Computed values

Q: What does r2SCAN give for the Ca4Ni3(CN)2C (001) surface in C2/m (Ca termination above N)?
A: The outward relaxation of surface Ca atoms relative to the slab center is -0.12 angstrom.

Q: What does r²SCAN on a learned potential's paths give for migration of the yttrium interstitial in Y8Sn5Sb in I-4 (path: the easiest)?
A: The E_m is 1.05 eV.

Task: estimate the r²SCAN+rVV10 with HSE06 band edges result for the point defect S_As in CdIn4As4S in R3m (3a position (0, 0, 0.95), optimal growth conditions for forming this defect) (remark: Its formation energy is below zero at every Fermi level, so either the crystal takes up this defect in bulk, or a competing phase that would limit it isn't listed).
Answer: formation energy (E_F = E_g/2) -0.34 eV

Q: What does r2SCAN give for a random alloy of V0.75Ta0.25B2 in P6/mmm?
A: The average volume per atom is 8.2 Å^3/atom.

Task: estimate the r2SCAN result for the LaCu7O12 (100) surface in Im-3 (LaCu3O4 termination above 2 O).
Answer: vacuum work function 4.49 eV

Q: What does r2SCAN give for the (100) surface of Ba2Ga2SiO7 in P21 (ending in half a plane of Ba over O)?
A: The E_surf is 1.09 J/m².

Q: What does r²SCAN with HSE06 band edges give for the point defect Ga_In in Ag2InGaS4 in I-4 (at the chemical potential limit most favorable to the defect)?
A: The defect formation energy at the valence band maximum (q = 0) is 0.08 eV.

Task: estimate the PBE0 result for the Mg_Si–O_N complex in β-Si3N4.
Answer: E_bind for (Mg_Si-O_N)^{+1} from Mg_Si^{0} + O_N^{+1} (energy released on pairing) 1.23 eV, E_bind for (Mg_Si-O_N)^{0} from Mg_Si^{-1} + O_N^{+1} (energy released on pairing) 1.75 eV and E_bind for (Mg_Si-O_N)^{-1} from Mg_Si^{-2} + O_N^{+1} (energy released on pairing) 2.61 eV

Q: What does r2SCAN give for the point defect v_Pt^{0} in Pt2Sn3 in P63/mmc (Pt-rich chemical potentials)?
A: The E_form is 1.84 eV.

Task: estimate the r2SCAN result for the Ca2AlSbO6 (001) surface in P21/c (Ca2O2 termination above 2 O, from the bulk band edges).
Answer: electron affinity 0.69 eV

Task: estimate the HSE06 result for AcH2Br in P-3m1.
Answer: calculated band gap of the monolayer 3.76 eV

Task: estimate the HSE06 result for the Tb(HCO2)3 (11-20) surface in R3m (O termination above H, C and O, from the bulk band edges) (remark: 4f levels left out).
Answer: electron affinity 1.63 eV

Task: estimate the HSE06 result for the point defect N_Se in YSbSe3 in P21/m (at (0.1, 0.25, 0.66) on a 2e lattice site).
Answer: (−1/0) level relative to the valence band maximum 0.04 eV and (−1/0) level's depth below the conduction band minimum 1.30 eV

Q: What does r2SCAN give for the (101) surface of Pr2Ni2Sn in Immm (ending in half a plane of Ni over Pr)?
A: The isotropic surface stress f (tensile positive) is 0.7 N/m.

Task: estimate the PBE0 result for the Sn_Ga–Zn_Ga complex in InGaZnO4 in P2/m (atomically ordered alloy).
Answer: E_bind for (Sn_Ga-Zn_Ga)^{+1} from Sn_Ga^{+1} + Zn_Ga^{0} (energy released on pairing) 0.11 eV and E_bind for (Sn_Ga-Zn_Ga)^{0} from Sn_Ga^{+1} + Zn_Ga^{-1} (energy released on pairing) 0.55 eV

Q: What does r²SCAN+rVV10 give for the (100) surface of (NH4)2PaF7 in P21/c (ending in half a plane of H2F2 over H, from the bulk band edges)?
A: The valence band maximum below the vacuum level is 8.43 eV.

Task: estimate the r²SCAN with HSE06 band edges result for the point defect Zn_i in 15R-ZnS (at the chemical potential limit most favorable to the defect).
Answer: defect formation energy at the valence band maximum (q = +2) -1.22 eV, defect formation energy at the valence band maximum (q = +1) 1.04 eV, defect formation energy at the valence band maximum (q = 0) 3.40 eV, defect formation energy at the valence band maximum (q = -1) 7.42 eV and defect formation energy at the valence band maximum (q = -2) 10.80 eV

Task: estimate the r²SCAN+rVV10 result for Sn in dilute solid solution in Sb4Te3 in R-3m (remark: it replaces Sb).
Answer: solution energy at the solubility limit -0.12 eV and solute relaxation volume -6.4 Å³ per solute atom

Task: estimate the r²SCAN with HSE06 band edges result for the point defect Ho_Li in Li6Ho(BO3)3 in P21/c (at (0.43, 0.0, 0.32) on a 4e lattice site) (remark: further charges may be stable; 4f levels left out).
Answer: (+1/+2) level relative to the valence band maximum 5.04 eV, (+1/+2) level's depth below the conduction band minimum 1.55 eV, (0/+1) level relative to the valence band maximum 5.11 eV, (0/+1) level's depth below the conduction band minimum 1.48 eV, (−2/0) level relative to the valence band maximum 5.90 eV and (−2/0) level's depth below the conduction band minimum 0.69 eV

Q: What does r2SCAN give for a randomly substituted solid solution of Ca0.375Sr0.625SnO3 in Pnma?
A: The formation enthalpy is -2.48 eV/atom.

Q: What does r²SCAN+U give for the (010) surface of AgNiF3 in Cmcm (ending in Ag over 2 F, from the bulk band edges)?
A: The electron affinity is 2.98 eV.

Q: What does r²SCAN+rVV10 give for Ba2RhIn in Cm?
A: The exfoliation energy (E_exf) is 30.7 meV Å⁻², the energy of exfoliation is 143 meV per atom, the N(E_F) of the monolayer is 1.04 per eV per atom, the work function of the layer is 2.40 eV and the net magnetisation M of the isolated layer is 0.69 μB per formula unit.

Task: estimate the r2SCAN result for the YNiIn (10-10) surface in P-62m (Y termination above Ni).
Answer: outward relaxation of surface Y atoms relative to the slab center -0.24 angstrom

Q: What does HSE06 give for N on O's site in SmOF in R-3m (remark: further charges may be stable; 4f levels left out)?
A: The (+2/+3) level relative to the valence band maximum is 1.38 eV, the (+2/+3) level's depth below the conduction band minimum is 4.86 eV, the (0/+2) level relative to the valence band maximum is 2.13 eV, the (0/+2) level's depth below the conduction band minimum is 4.11 eV, the (−1/0) level relative to the valence band maximum is 2.28 eV and the (−1/0) level's depth below the conduction band minimum is 3.96 eV.

Task: estimate the HSE06 result for BaSbS2F in P-1.
Answer: calculated band gap of the monolayer 2.80 eV

Task: estimate the HSE06 result for the Ba2Ag2NiO2Se2 (001) surface in I4/mmm (a half layer of Ag termination above Se, from the bulk band edges).
Answer: electron affinity 4.08 eV

Task: estimate the HSE06 result for the ordered Hf0.5Zr0.5S3 (001) surface in Pm (2 S termination above Zr, from the bulk band edges).
Answer: electron affinity 4.47 eV

Q: What does r2SCAN give for the Hf2VFe3 (01-12) surface in R-3m (Hf termination above 2 Fe)?
A: The vacuum work function is 3.43 eV.

Q: What does r²SCAN+rVV10 give for the Pr3TiSb5 (10-11) surface in P63/mcm (PrSb termination above Sb)?
A: The vacuum work function is 3.97 eV.

Task: estimate the r2SCAN result for Al in dilute solid solution in NbO in Pm-3m (remark: it replaces Nb; with a chemical potential of -0.38 eV for the replaced atom).
Answer: dissolution energy from the elemental solute 0.48 eV

Task: estimate the r2SCAN result for the YNiGa2 (010) surface in Cmcm (Y termination above 2 Ga).
Answer: outward relaxation of surface Y atoms relative to the slab center -0.17 angstrom

Task: estimate the r²SCAN+rVV10 with HSE06 band edges result for interstitial H in BaThBr6 in Pmma (in the growth that favours it most).
Answer: defect formation energy at the valence band maximum (q = +1) -0.34 eV, defect formation energy at the valence band maximum (q = 0) 2.71 eV and defect formation energy at the valence band maximum (q = -1) 4.20 eV